Calculated properties

Task: estimate the HSE06+D3(BJ) result for C2N4O4S3 (C2/c) (at 1.5 GPa) (remark: doubtful: the k-points may have missed a band edge, or a crossing of bands).
Answer: electron effective mass m* 2.95 m₀

Q: What does PBEsol+DMFT give for orthorhombic Zr2PdSi2 (Immm, orthorhombic)?
A: The theoretical band gap is 0.0 eV.

Task: estimate the DFT-HSE06 result for cristobalite-type PNO (I212121, orthorhombic).
Answer: unit-cell edge length a 4.491 Å, b lattice parameter 4.820 Å, c 7.020 Å, crystallographic density D_x 2.665 g/cc and average nearest-neighbor distance ⟨d_NN⟩ 1.570 Å

Task: estimate the DFT-r2SCAN result for cubic Sc3Sn (Pm-3m, cubic).
Answer: bulk modulus B_0 67 GPa

Task: estimate the r²SCAN+D3(BJ) result for Ta6Te3S (Amm2) (at 6 GPa).
Answer: longest Ta–neighbour distance in the first coordination sphere 3.382 Å and ΔV/V -7.551 %

Task: estimate the DFT (LDA) result for rhombohedral SnSeHBr (R3m, rhombohedral).
Answer: formation energy from the elements -0.1 eV per atom

Task: estimate the PBEsol+DMFT result for spinel ZnTi2O4 (+2% biaxial strain in the (111) plane).
Answer: theoretical band gap 0.0 eV

Q: What does DFT-HSE06 give for Rb2CuCrCl6 (P-3m1) (spins up-up-down)?
A: The theoretical band gap is 2.2 eV.

Experimentally, Gd2O3 (Ia-3) has a band gap of 5.6 eV.
Task: estimate the DFT-HSE06 result for hexagonal Gd2O3 (P-3m1) (remark: doubtful: the k-points may have missed a band edge, or a crossing of bands).
Answer: theoretical band gap 5.6 eV

Q: What does DFT-PBEsol give for tetragonal FeIr4In3 (P4/mmm, tetragonal) (+2.4% biaxial strain in the (001) plane, other dimensions held)?
A: The density of states N(E) averaged over approximately E_F ± 0.2 eV is 0.473 states/eV per atom, the spin polarization ratio near the Fermi energy is -25.42 %, the largest atomic spin magnetic moment is 3.223 μ_B, the atomic orbital magnetic moment (most magnetic element) is 0.117 μ_B, the strain-induced change in total energy is 23.41 meV/atom and the mean in-plane normal stress in the tension-positive convention is 9.412 GPa.

Q: What does MVS give for trigonal La2STeH2 (P-3m1, trigonal) (+3% uniaxial strain along [1-100], other dimensions held)?
A: The electron effective mass m* is 0.42 m₀.

Q: What does DFT-HSE06 give for trigonal TiNb3Pd12 (P-3m1, trigonal)?
A: The mean atomic volume is 15 Å³/atom.

Task: estimate the DFT-PBEsol result for orthorhombic PbCd2SnS4 (Pmmm, orthorhombic).
Answer: density of states N(E) averaged over approximately E_F ± 0.2 eV 0.163 states/eV per atom

Q: What does HSE06+D3(BJ) give for 3R-tantalum carbosulfide (+1% biaxial strain in the (0001) plane)?
A: The mean atomic volume is 15 Å³/atom.

Q: What does vdW-DF2 give for trigonal ZrMo3V2N6 (P3m1, trigonal)?
A: The mean atomic volume is 11 Å³/atom.

Q: What does HSE06+D3 give for monoclinic Al2GaSe3 (C2/m, monoclinic)?
A: The theoretical smallest valence-to-conduction band gap at the same k-point is 2.553 eV.

Task: estimate the AM05 result for cubic lead(II) oxide (PbO) (Fm-3m, cubic).
Answer: polycrystalline shear modulus in the Voigt-Reuss-Hill approximation 40.49 GPa, VRH Young's modulus 106.0 GPa, C11 168.2 GPa, C12 54.66 GPa, C44 32.21 GPa and Poisson's ratio (Voigt–Reuss–Hill average) 0.309

Task: estimate the DFT-PBEsol result for tetragonal Hf2MoCo6Al3 (P4/mmm, tetragonal) (+2.4% biaxial strain in the (001) plane) (remark: doubtful).
Answer: strain-induced change in total energy 11.98 meV/atom

Task: estimate the rev-vdW-DF2 result for orthorhombic ordered In0.25Al0.75P0.75As0.25 (Pmm2, orthorhombic).
Answer: mean atomic volume 23 Å³/atom

Task: estimate the HSE12s result for orthorhombic CrMoAs2 (Pmc21, orthorhombic) (at 12 GPa).
Answer: mean atomic volume 14 Å³/atom

Q: What does DFT-r2SCAN give for AgCu3 (C2/m) (-1.2% biaxial strain in the (001) plane)?
A: The mean atomic volume is 13 Å³/atom.

Task: estimate the DFT-r2SCAN result for tetragonal IrPd2 (I4/mmm, tetragonal) (at 4 GPa).
Answer: density of states N(E) averaged over approximately E_F ± 0.2 eV 1.682 states/eV per atom and mean magnitude of the group velocity on the Fermi surface 3.356 10⁵ m/s

Task: estimate the PET-OMat-S (machine-learned potential) result for rhombohedral In3ScO6 (R-3, rhombohedral).
Answer: mean atomic volume 13 Å³/atom

Task: estimate the DFT-HSE06 result for triclinic BaAg2SnSe3Te (P1, triclinic) (-2% biaxial strain in the (001) plane).
Answer: theoretical band gap 1.0 eV